First-principles data

- O vacancy in amorphous In–Y–O with a cation ratio In:Y of 5:1, averaged over sites: HISS + transition-state theory with r²SCAN prefactors (remark: a learned potential made the glass; not checked against measurements; only 6 of 12 sites gave a value; in r2SCAN it would probably ionise first at most sites; a larger cell would probably lower r2SCAN's barrier at most sites) log10 of the lowest-barrier hop's rate per second (charge 0, the vacancy moves, at 100 °C) -6.0, log10 of the lowest-barrier hop's rate per second (charge 0, the vacancy moves, at 250 °C) -0.5, log10 of the lowest-barrier hop's rate per second (charge 0, the vacancy moves, at 400 °C) 2.6
- a-In–Ga–Zn–O with cation ratio In:Ga:Zn = 5:1:3, O atom (neighbours Zn at 1.90 Å (which has 4 O), In at 2.07 Å (5 O), In at 2.11 Å (5 O); 2.89 Å from the defect) at an O vacancy (charge +2; the missing O was bonded to 3 In and 1 Zn; nearest metals Zn at 2.1 Å, In at 2.5 Å, In at 2.6 Å, In at 2.8 Å and Zn at 3.1 Å), broadening of 1 eV, energy axis shifted so the ZnO peak matches experiment: r²SCAN with a full core hole (remark: not checked against measurements; a learned potential made the glass; includes a lasting rearrangement of the glass) peak cross-section of the O K-edge absorption (1st of 6 peaks) 0.62 Mb, peak cross-section of the O K-edge absorption (2nd of 6 peaks) 0.85 Mb, peak cross-section of the O K-edge absorption (3rd of 6 peaks) 0.61 Mb, peak cross-section of the O K-edge absorption (4th of 6 peaks) 0.61 Mb, peak cross-section of the O K-edge absorption (5th of 6 peaks) 0.60 Mb, peak cross-section of the O K-edge absorption (6th of 6 peaks) 0.48 Mb
- glassy GeSe2, reaction Ge-Se + HF → Ge-F + H-Se of one molecule with one Ge-Se bond, a single 2.4 Å bond, picked for its low product energy, between the attacked Ge (bound to 4 Se) and the leaving Se (bound to 2 Ge, bond angle 79°): r²SCAN+rVV10 (remark: barely checked against measurements; a learned potential made the glass; probably about 0.2 eV too low, to judge by coupled cluster on molecules; the highest of 2 saddles) transition-state energy (relative to the free gas and the empty glass) 0.79 eV, activation barrier (from the molecule's lowest state beside the bond) 1.17 eV
- AlN, H_N, net charge +2 e: r²SCAN + T-matrix (remark: not checked against measurements; the defect's scattering is probably a little low; a charged defect's resonance can depend on the cell's size) lowest resonant phonon-scattering frequency (sharp or broad, from the scattering phase shifts) 4.3 THz